With LAK on r2SCAN geometries, we obtain for an In atom (bonded to 6 O; 2.79 Å from the defect) at an O vacancy holding one H (charge -1; as H on metal; the missing O was bonded to 3 In and 1 Zn; nearest metals In at 1.7 Å, In at 2.1 Å, In at 2.5 Å, In at 2.7 Å and Zn at 3.7 Å) in amorphous In-Ga-Zn oxide (In:Ga:Zn = 3:1:2) (remark: such values missed their lab check, which had only other elements; a learned potential made the glass; it may ionize in a larger cell; metals trap two of the electrons, and in HSE06 such forms are almost never as stable as charge +1) a C_Q(¹¹⁵In) of -174 MHz.
With r2SCAN with semicore states, we obtain for an In atom (bonded to 5 O at 2.06 to 2.21 Å) in a-In-Ga-O (cation ratio In:Ga = 3:1) (melt-quench model no. 2, without defects) (remark: such values missed their lab check, which had only other elements; a learned potential made the glass) a C_Q(¹¹⁵In) of 397 MHz.
With HSE06 on r2SCAN geometries, we obtain for an In atom (bonded to 5 O; 3.14 Å from the defect) at an O vacancy (charge +2; the missing O was bonded to 1 In, 1 Ga and 1 Zn; nearest metals In at 2.6 Å, Zn at 2.7 Å, Zn at 2.8 Å, Ga at 2.9 Å and In at 3.1 Å) in amorphous InGaZnO4 (cooled at 270 K/ps) (remark: such values missed their lab check, which had only other elements; a learned potential made the glass; includes a lasting rearrangement of the glass) a C_Q(¹¹⁵In) of 216 MHz.
Calculations on an In atom (bonded to 4 O at 1.99 to 2.17 Å) in amorphous In-Ga-Zn oxide (In:Ga:Zn = 2:1:1) (defect-free, quenched sample 5) with r2SCAN meta-GGA (remark: such values missed their lab check, which had only other elements; a learned potential made the glass) yield a C_Q(¹¹⁵In) of -279 MHz and a quadrupole asymmetry parameter η of 0.58.
Calculations on an In atom (bonded to 6 O at 2.14 to 2.30 Å) (the lower in coupling of 2 such) in amorphous In-Ga-Zn oxide (In:Ga:Zn = 4:1:1) (defect-free, quenched sample 4) with r2SCAN meta-GGA (remark: such values missed their lab check, which had only other elements; a learned potential made the glass; the sign means little, as η is near 1) yield a C_Q(¹¹⁵In) of -100 MHz and a quadrupole asymmetry parameter η of 0.96.
With HSE06 on r2SCAN geometries, we obtain for an In atom (bonded to 6 O; 3.60 Å from the defect) at interstitial H (charge +1; as a hydroxyl; nearest metals In at 2.6 Å, In at 2.6 Å, In at 2.8 Å, In at 2.8 Å and In at 3.5 Å) in am-In2O3 (remark: such values missed their lab check, which had only other elements; a learned potential made the glass; the sign means little, as η is near 1) a C_Q(¹¹⁵In) of -162 MHz.
With LAK on r2SCAN geometries, we obtain for an In atom (bonded to 4 O and 1 H; to 5 O without the defect; 1.93 Å from the defect) at an O vacancy holding one H (charge +1; as H on metal; the missing O was bonded to 3 In; nearest metals In at 1.9 Å, In at 2.2 Å, In at 2.8 Å, In at 3.3 Å and In at 3.6 Å) in amorphous In-Ga-Zn oxide (In:Ga:Zn = 10:1:1) (remark: such values missed their lab check, which had only other elements; a learned potential made the glass) a C_Q(¹¹⁵In) of 276 MHz.
Calculations on an In atom (bonded to 5 O at 2.09 to 2.48 Å) in amorphous oxide with a metal composition of In:Ga:Zn = 5:1:6 (melt-quench model no. 4, without defects) with r2SCAN with semicore states (remark: such values missed their lab check, which had only other elements; a learned potential made the glass) yield a C_Q(¹¹⁵In) of 217 MHz.
With LAK on r2SCAN geometries, we obtain for an In atom (bonded to 6 O; 2.75 Å from the defect) at interstitial H (charge +1; as a hydroxyl; nearest metals In at 2.5 Å, In at 2.7 Å, In at 2.7 Å, In at 2.7 Å and Zn at 2.7 Å) in amorphous oxide with a metal composition of In:Ga:Zn = 2:2:1 (remark: such values missed their lab check, which had only other elements; a learned potential made the glass; includes a lasting rearrangement of the glass) a C_Q(¹¹⁵In) of -225 MHz.
With HSE06 on r2SCAN geometries, we obtain for an In atom (bonded to 6 O; 3.62 Å from the defect) at interstitial H (charge -1; as H on metal; nearest metals Zn at 1.7 Å, In at 1.9 Å, Zn at 2.5 Å, Zn at 3.2 Å and In at 3.3 Å) in a-In-Zn-O (cation ratio In:Zn = 1:1) (remark: such values missed their lab check, which had only other elements; a learned potential made the glass; usually not the lowest form at this charge) a C_Q(¹¹⁵In) of 27 MHz.
With HSE06 on r2SCAN geometries, we obtain for an In atom (bonded to 6 O; 2.79 Å from the defect) at interstitial H (charge +1; as a hydroxyl; nearest metals Zn at 2.4 Å, In at 2.5 Å, In at 2.8 Å, In at 3.0 Å and In at 3.1 Å) in amorphous oxide with a metal composition of In:Ga:Zn = 5:1:3 (remark: such values missed their lab check, which had only other elements; a learned potential made the glass) a C_Q(¹¹⁵In) of 199 MHz.
Calculations on an In atom (bonded to 5 O at 2.03 to 2.19 Å) in amorphous oxide with a metal composition of In:Ga:Zn = 2:1:2 (melt-quench model no. 1, without defects) with HSE06 on r2SCAN geometries (remark: such values missed their lab check, which had only other elements; a learned potential made the glass) yield a C_Q(¹¹⁵In) of 153 MHz.
Calculations on an In atom (bonded to 6 O; 3.60 Å from the defect) at an O vacancy (charge 0; the missing O was bonded to 1 In and 2 Ga; nearest metals Ga at 1.6 Å, In at 1.6 Å, Ga at 2.7 Å, Ga at 3.0 Å and In at 3.2 Å) in a-In-Ga-O (cation ratio In:Ga = 1:1) with LAK on r2SCAN geometries (remark: such values missed their lab check, which had only other elements; a learned potential made the glass) yield a C_Q(¹¹⁵In) of -258 MHz.
Calculations on an In atom (bonded to 6 O; 3.20 Å from the defect) at an O vacancy holding two H (charge +2; as one H on metal and a hydroxyl; the missing O was bonded to 4 In and 1 Zn; nearest metals Zn at 2.0 Å, In at 2.3 Å, In at 2.6 Å, In at 2.7 Å and In at 2.8 Å) in a-In-Zn-O (cation ratio In:Zn = 5:1) with LAK on r2SCAN geometries (remark: such values missed their lab check, which had only other elements; a learned potential made the glass) yield a C_Q(¹¹⁵In) of -164 MHz.
Calculations on an In atom (bonded to 6 O; 3.95 Å from the defect) at interstitial H (charge +1; as a hydroxyl; nearest metals In at 2.6 Å, In at 2.6 Å, In at 2.7 Å, Ga at 2.8 Å and In at 3.0 Å) in amorphous oxide with a metal composition of In:Ga:Zn = 4:2:3 with LAK on r2SCAN geometries (remark: such values missed their lab check, which had only other elements; a learned potential made the glass) yield a C_Q(¹¹⁵In) of -168 MHz.